r2SCAN-D4//ωB97X-D3(BJ) run on gas-phase dissociative ionization e⁻ + MoO2Cl(NMe2) → MoO2Cl + NMe2⁺ (rearranged) + 2 e⁻ (remark: not checked against measurements) finished: 0 K thermochemical threshold energy = 9.62 eV
r²SCAN run on monoclinic ZrO2 (P2_1/c, monoclinic), Ta-vacancy pair (TaZr–VO), charge state -1, at the O site coordinated by 4 Zr at 2.15–2.27 Å (remark: such values missed their lab check, which had only other elements) finished: initial-state Zr 3d BE shift vs. pristine bulk (one atom, 2.5 Å from defect center) = -0.69 eV, initial-state Zr 3d BE shift vs. pristine bulk (one atom, 2.6 Å from defect center) = -0.81 eV, initial-state Zr 3d BE shift vs. pristine bulk (one atom, 2.7 Å from defect center) = -0.52 eV, initial-state Zr 3d BE shift vs. pristine bulk (one atom, 3.9 Å from defect center) = -0.16 eV, initial-state Zr 3d BE shift vs. pristine bulk (one atom, 4.3 Å from defect center) = -0.27 eV, initial-state Zr 3d BE shift vs. pristine bulk (one atom, 4.4 Å from defect center) = -0.24 eV
HSE run on interstitial H near the interface of orthorhombic Hf0.5Zr0.5O2(100) on amorphous Al2O3, 1.4 Å into the amorphous Al2O3 from interface 1, bonded to 1 O at charge +1, bonded to 1 Hf + 1 Zr at charge -1 (remark: one site in one model; the H stays a proton, with its electrons on the stack's own atoms; this method missed its lab check) finished: isotropic 91Zr hyperfine splitting constant of the atom bearing the most spin density, in the 0 charge state = 19.2 MHz
RPBE//rev-vdW-DF2 run on the reaction Cu(hfac)(cod)(g) + Al(CH3)3(g) + 10 H2(g) → CuAl(s) + cod(g) + CH3CCH(g) + C2H4(g) + 3 CH4(g) + 2 H2O(g) + 6 HF(g), cod: 1,5-cyclooctadiene, hfac: hexafluoroacetylacetonate (remark: this method missed its lab check, putting depositions too far uphill) finished: reaction energy without zero-point or thermal corrections = -6.73 eV, free energy change of the reaction at 200 °C, 1 bar of each gas = -7.64 eV, free energy change of the reaction at 300 °C, 1 bar of each gas = -8.10 eV, free energy change of the reaction at 400 °C, 1 bar of each gas = -8.53 eV
PBEsol ΔSCF on r2SCAN+rVV10 geometries run on clean m-HfO2(-111), I atom (bonded to Hf, and to Hf of the surface; I-Hf 2.95 Å, I-surface Hf 3.03 Å) of intact adsorbed HfI4, at a coverage of 0.76/nm² (remark: not checked against measurements) finished: I 3d5/2 core-electron binding energy shift (ΔCEBE) relative to I bound to Hf in an isolated HfI4 molecule = -1.74 eV
r²SCAN run on rhombohedral LaAlO3 (R-3c), Mg on Al's site next to interstitial H, charge 0, C1 symmetry, local vibrational mode: the 4th highest of 4, mostly of atoms other than the defect's H and Mg (remark: may depend on the cell's size and k-points; may lie within the host's longitudinal optical band) finished: squared amplitude of the normalised mass-weighted eigenvector on one O atom at a distance of 1.92 Å from the defect Mg = 0.50, squared amplitude of the normalised mass-weighted eigenvector on one O atom at a distance of 1.95 Å from the defect Mg = 0.08, fraction of the mode's kinetic energy localized on the defect's Mg atom = 0.04, squared amplitude of the normalised mass-weighted eigenvector on one O atom at a distance of 2.00 Å from the defect Mg = 0.03, squared amplitude of the normalised mass-weighted eigenvector on one O atom at a distance of 1.99 Å from the defect Mg = 0.03
HSE run on interstitial O defect in the near-interface region of a SiO2/4H-SiC(11-20) stack, 1.1 Å into the 4H-SiC from interface 2, bonded to 2 Si at charge 0, bonded to 2 Si at charge -2 (remark: one site in one model; the defect moves or rebonds away from this site) finished: net magnetic moment (spin only) in charge state 0 = 0.00 Bohr magnetons, O–Si bond length, the shortest bond of the O atom, in charge state 0 = 1.617 Å, IAO charge on the oxygen atom (q = 0) = -0.89 e
collision theory for hard spheres 5 Å across run on InF3 + SiHCl → In(SiHClF)F2 (insertion, gas phase) (remark: not checked against measurements; no saddle was found, and the real rate may be far lower; may be far slower at low pressure) finished: log10 k∞ at 100 °C (upper limit, k∞ in cm³ molecule⁻¹ s⁻¹) = -9.5, log10 k∞ at 200 °C (upper limit, k∞ in cm³ molecule⁻¹ s⁻¹) = -9.4, log10 k∞ at 300 °C (upper limit, k∞ in cm³ molecule⁻¹ s⁻¹) = -9.4, log10 k∞ at 400 °C (upper limit, k∞ in cm³ molecule⁻¹ s⁻¹) = -9.4
RPBE run on W (Im-3m, cubic), ordered alloy with Pb on 1 of 16 W sites, uncharged W15Pb ordered cell, symmetry Pm-3m, pulled along [100] under uniaxial stress finished: σ_true (tension, ε = 1%) = 2.97 GPa, σ_true (tension, ε = 2.5%) = 7.01 GPa, σ_true (tension, ε = 5%) = 12.5 GPa, σ_true (tension, ε = 7.5%) = 16.3 GPa, σ_true (tension, ε = 10%) = 18.3 GPa, σ_true (tension, ε = 12.5%) = 18.7 GPa
HSE run on GaAlSb2 (P-4m2), interstitial Mo, an ordered alloy (remark: a lower state may be missing; this method missed its lab check on levels) finished: 0–0 transition energy for electron capture starting from charge state +1 = 0.60 eV, relaxation energy for electron capture in charge state +1 = 0.10 eV, mean phonon energy ħω for electron capture at q = +1 = 24 meV, S (Huang–Rhys, lower bound) for e⁻ capture at q = +1 = 4.0, classical ΔEb for nonradiative electron capture at charge +1 = 0.66 eV, emission peak energy for radiative electron capture in charge state +1 = 0.50 eV
ωB97X-D3(BJ) run on reactant complex of the gas-phase protolysis Rh(cod)Cp + HBr → Rh(cod)Br + CpH, singlet; cod: 1,5-cyclooctadiene finished: Rh–C distance (bond broken in the reaction) = 2.20 Å, Mayer bond order for the rhodium–carbon bond that undergoes cleavage in the reaction = 1.87, H–Br distance (bond broken in the reaction) = 1.45 Å, Mayer bond order for the hydrogen–bromine bond that undergoes cleavage in the reaction = 0.88, d(Rh–Br) for the bond formed by the reaction = 3.95 Å, rhodium-bromine bond order from Mayer analysis for the bond that the reaction forms = 0.04
rev-vdW-DF2 run on Al(C2H5)3 on Al/Sc-terminated Al3Sc(111) with preadsorbed Cp (2.5 nm⁻²), slab cell with a surface area of 2.03 nm² (remark: this method missed its lab check on clean surfaces; the surface itself rearranges; the clean surface's cell may differ in width) finished: ΔE_ads relative to the clean surface (positive = weaker adsorption) = 0.41 eV
r2SCAN on HSE06 geometries run on α-Al2O3, Ca substitutional on Al (CaAl), charge 0, spin 1/2, about C1 symmetry, nucleus: Al with 6 O at 1.80 to 2.03 Å, 1.96 Å from the atom with the most spin finished: ²⁷Al CQ = 4.87 MHz, spin density integrated over the atom's Voronoi cell = -0.006 electrons
HSE06-D3(BJ)//r2SCAN+rVV10 run on clean (110) InP, reaction Zn(C2H5)2(g) → ZnC2H5* + C2H5* (dissociative adsorption; ZnC2H5 goes to the P atom and C2H5 to the In atom) at two bonded surface atoms (bare In and bare P), A_cell = 1.47 nm² (remark: not checked against measurements) finished: energy change on reactant adsorption (adsorbed minus separated) = -1.16 eV, E(product) − E(separated reactants) = -1.67 eV
ωB97X-D3(BJ) run on metathesis reaction VCl4 + BH3 → VHCl3 + BH2Cl in the gas phase finished: R_V–Cl (reacting bond in reactant 1) = 2.12 Å, V–Cl Mayer bond order in the first reactant (reacting bond) = 1.20, Hirshfeld charge of V in the first reactant = 0.34 e, second reactant's reacting B–H bond length = 1.20 Å, Mayer bond order of the second reactant's reacting boron–hydrogen bond = 0.98, q_Hirshfeld(B) in reactant 2 = 0.18 e
RPBE//r2SCAN+rVV10 run on MgCl2 (bulk) (R-3m), etch reaction MgCl2(s) + Htfac(g) → MgCl(tfac)(g) + HCl(g) (tfac = trifluoroacetylacetonate) (remark: only r2SCAN+rVV10 has a lab check's verdict) finished: ΔE_overall per atom removed = 1.03 eV
r2SCAN with half a core hole run on a-In-Zn-O (cation ratio In:Zn = 1:1), O atom (neighbours In at 2.05 Å (which has 4 O), In at 2.06 Å (5 O), In at 2.15 Å (6 O); 3.3 Å from the defect) at an O vacancy (charge +2; the missing O was bonded to 4 In; nearest metals In at 2.3 Å, In at 2.5 Å, In at 2.7 Å, In at 2.8 Å and Zn at 3.1 Å) (remark: such values missed their lab check; a learned potential made the glass; includes a lasting rearrangement of the glass) finished: O K-edge absorption onset shift relative to the same atom without the defect = -0.31 eV, shift of the intensity-weighted mean energy of the O K-edge absorption vs. the same atom with the defect absent = 0.22 eV
harmonic transition-state theory on RPBE//rev-vdW-DF2 run on reaction Pt(CH2CHCH2)2* → Pt(CH2CHCH2)* + CH2CHCH2* on Si-terminated PtSi(011) (axes b < a < c) precovered with 3.8 N(CH3)2 per nm², slab cell with a surface area of 1.58 nm² (remark: may be too fast, as any rise to the separated fragments isn't counted) finished: log10 of the reactive uptake coefficient at 300 °C, excluding site blocking by the layer = -18.5
r2SCAN molecular dynamics run on clean Si(100)-p(2×2) buckled-dimer surface after addition of 8.5 Br atoms per nm², recoil ejection of Br from the surface, Br knocked outward at 0° to the surface normal, no atom higher, 1 Br-Si bond to the substrate, 1.18 nm² supercell at 0 K (remark: this method missed its lab check on differences between elements' cohesive energies; from the kinematics of one elastic head-on hit from behind, so not a sputtering threshold) finished: minimum incident He ion energy to reach the recoil threshold = 19.7 eV, minimum incident Ne ion energy to reach the recoil threshold = 5.56 eV, minimum incident Ar ion energy to reach the recoil threshold = 4.03 eV, minimum incident Kr ion energy to reach the recoil threshold = 3.58 eV, minimum incident Xe ion energy to reach the recoil threshold = 3.81 eV, electron energy Ee required to produce the threshold recoil in a head-on elastic collision = 117 keV
rev-vdW-DF2 on r2SCAN+rVV10 geometries run on amorphous SiO2 of low density, reaction Si-O + NH3 → Si-NH2 + H-O of one molecule with one Si-O bond, at one 1.63 Å bond picked for a low transition state, with the attacked Si bonded to 4 O, and the leaving O to 2 Si at an angle of 125° to the bond (remark: the same calculation in r2SCAN+rVV10 missed its lab check on reaction energies; the glass is a bond-switching model) finished: ΔEr with respect to the isolated gas molecule and the empty glass host (exothermic if < 0) = 0.19 eV
ωB97M-V//ωB97X-D3(BJ) run on the gas-phase abstraction Zn(CH3)2 + O → Zn(CH2)(CH3) + OH finished: ΔH of reaction at 298 K = -10.5 kJ mol⁻¹, reaction free energy ΔG at 100 °C and 1 bar = -21.8 kJ mol⁻¹, reaction free energy ΔG at 200 °C and 1 bar = -25.1 kJ mol⁻¹, reaction free energy ΔG at 300 °C and 1 bar = -28.5 kJ mol⁻¹, reaction free energy ΔG at 400 °C and 1 bar = -31.9 kJ mol⁻¹
r2SCAN+rVV10 run on Ge(100)-(2×1) with 0.5 ML OH and 0.5 ML H (one of each on every dimer, OH all on one side of the row), band of the Ge-O stretch of O bonded to Ge and Hf (mixed with the Hf-O stretch of O bonded to Ge and Hf; the lower in wavenumber of 2 such; one mode per cell) at the reacting site after the step O-H* + Hf(NMe2)4 → O-Hf(NMe2)3* + HNMe2, 1.3 nm² per periodic cell (remark: the product may have lower forms) finished: mean length of the bonds involved in the stretch = 1.773 Å, Cartesian force constant of the bonded pair projected onto the bond axis = 19.3 eV/Å², weight of the assigned motion in the band = 32 %
harmonic transition-state theory on RPBE//rev-vdW-DF2 run on decomposition of adsorbed Ru(PF3)5 to adsorbed Ru(PF3)4 and adsorbed PF3 on Ru(0001) with 7.5 preadsorbed H atoms per nm², slab cell with a surface area of 1.59 nm² (remark: the barrier may be too high, as the path starts above the reactants' lowest state; no saddle was found on the path; may be too fast, as any rise to the separated fragments isn't counted) finished: log10 of the reactive uptake coefficient at 300 °C, excluding site blocking by the layer = -31.9
LAK on r2SCAN geometries run on amorphous In-Ga-Zn-O (In:Ga:Zn = 3:2:1), In atom (bonded to 6 O at 2.10 to 2.34 Å), quenched sample no. 8, free of defects (remark: such values missed their lab check, which had only other elements; a learned potential made the glass) finished: C_Q(¹¹⁵In) = 178 MHz
LAK on r2SCAN geometries run on a-Ga-Zn-O (cation ratio Ga:Zn = 1:1), O atom (bonded to 2 Ga and 1 Zn; 3.15 Å from the defect) at interstitial H (charge -1; as H on metal; nearest metals Zn at 1.7 Å, Zn at 1.8 Å, Ga at 3.0 Å, Ga at 3.1 Å and Ga at 3.1 Å) (remark: such values missed their lab check; a learned potential made the glass; usually not the lowest form at this charge) finished: C_Q(¹⁷O) = 4.56 MHz
HISS run on cubic Y2O3, O interstitial (O_i), overall spin moment 0 μB when the defect charge is +2, 1 μB when it is +1 (remark: the carrier changes its orbital on the way; one vibration describes it poorly; the host also self-traps holes; from an extrapolated curve; such barriers missed their lab check, and real ones can be far lower) finished: Marcus hole-capture barrier, q = +1 = 0.54 eV
DD-r2SCAN run on bixbyite In2O3, Mn substitutional on In (MnIn), indium site having 6 oxygen neighbours, mean distance 2.18 Å, excess of spin-up over spin-down worth 3 μB at charge +1 and 4 μB at charge 0, charge 0 relaxed to a metastable form (remark: the host also self-traps holes; from an extrapolated curve; such barriers missed their lab check, and real ones can be far lower) finished: classical hole trapping barrier from configuration-coordinate potential energy curves, defect charge 0 before capture = 0.26 eV
r2SCAN+rVV10 run on bare beta-Mo2N(001), etch step *NH + HBr(g) → Br (on 3 Mo) + *NH-H (HBr splitting its H-Br bond; once the site has reacted with 1 HBr), 1.44 nm² slab cell (remark: r2SCAN+rVV10's magnetism here may be an artefact; the saddle covers only a later part of the step; the surface is metastable, as it has a lower form) finished: Bader charge of the reacting N atom at the transition state = -1.24 e, Bader charge of the reacting Mo atom at the transition state = 0.91 e, Bader charge of the reacting Br atom at the transition state = -0.58 e, Bader charge of the reacting H atom at the transition state = -0.07 e
r2SCAN + one-dimensional multiphonon theory with HSE06 coupling run on 4H-SiC, S-N pair (S_C–N_i), at the h site of C, total magnetic moment 1 μ_B for q = 0 and 0 μ_B for q = -1, metastable configuration for q = 0 (remark: one charge is never the lowest (negative U); from an extrapolated curve; such values missed their lab check badly, and real capture can be far faster) finished: electron capture cross section by direct multiphonon emission at 300 K for the defect in charge state 0 = 4.7e-18 cm²
RPBE at r2SCAN's lattice run on AlN, C-H pair (C_N–H_i), charge +4, C1 symmetry, local vibrational mode: the 2nd highest of 4, a bend or wag of H across its bond to C (remark: the structure may be metastable in r2SCAN) finished: harmonic frequency = 1309 cm-1
PBEsol ΔSCF on r2SCAN+rVV10 geometries run on fluorinated wurtzite ZnO(10-10) with 11.9 F per nm², Si atom (in ClH2Si; bonded to 2 H and Cl, and to F of the surface) of reacted SiH2Cl2 (split into ClFH2Si (with F from the slab, with no bond to the surface) and Cl (on Zn)), at a coverage of 0.75/nm² (remark: its lab check passed, but had no case like this; the surface is metastable, as it has a lower form; other products may be lower) finished: EB(Si 2p3/2) (adsorbate-free surface E_vac = 0, calibrated to one experimental line) = 108.65 eV
HSE run on zircon (ZrSiO4), oxygen divacancy (VO–VO), charge -1, spin 1/2, about C2 symmetry, nucleus: Si with 3 O at 1.68 to 1.69 Å, 3.32 Å from the atom with the most spin, mean of 2 alike (remark: this charge is never the stable one) finished: spin density integrated over the atom's Voronoi cell = 0.010 electrons, integrated s spin density inside the atomic PAW sphere = -0.005 electrons, Np↑ − Np↓ in the atom's PAW sphere = -0.003 electrons, integrated d spin density inside the atomic PAW sphere = 0.001 electrons